We ran SOGGA on the (100) surface of CoNi2Zn (I4/mmm) (3.5 Å film) and found that its net magnetic moment μ is 0.7 μB/atom.